RbY(SeO3)2 in Pnma by r2SCAN+rVV10 => theoretical electronic band gap 4.6 eV
FeDy₃Ge₃ in C2/m, monoclinic by r2SCAN+rVV10 (remark: 4f levels left out) => theoretical electronic band gap 0.0 eV
SnMgP₂ in I4̄2d, tetragonal by DFT-HSE06 => theoretical electronic band gap 2.1 eV
ScZrN2 in R-3m by DFT-r2SCAN => theoretical electronic band gap 0.0 eV
Pd₉TaY₂ in P4/mmm, tetragonal by DFT-r2SCAN => theoretical electronic band gap 0.0 eV
tetragonal lead bismuth niobate by an optimally tuned hybrid with spin-orbit coupling => theoretical electronic band gap 2.4 eV; vs expt.: PbBi2Nb2O9 (Aurivillius, Cmc21): band gap = 2.88 eV (undoped, single-phase)
ZrSiO₄ (zirconium(IV) silicate) in I4₁/amd, tetragonal by DFT-r2SCAN => theoretical electronic band gap 5.2 eV; vs expt.: band gap = 6.5 eV (body-centred tetragonal, approximate experimental value)
La2CdO4 in Pnma by DD-RSH-CAM with spin-orbit coupling => theoretical electronic band gap 4.7 eV
Y₃SbO₇ in Cmcm, orthorhombic by evGW0 => theoretical electronic band gap 5.8 eV
ordered ZnTe₀.₁₂₅Se₀.₈₇₅ in P4̄m2, tetragonal by DFT-HSE06 => theoretical electronic band gap 2.2 eV
Pt₂PdSc₄ in I4/mmm, tetragonal by DFT-r2SCAN => theoretical electronic band gap 0.0 eV
Mo₂Ba₃O₉ in R3̄c, rhombohedral by G0W0 with spin-orbit coupling => theoretical electronic band gap 4.8 eV